Q: What does optPBE-vdW give for Cu2InRh [Cmmm]?
A: The density of states within about 0.4 eV of the Fermi level is 0.302 states/eV per atom.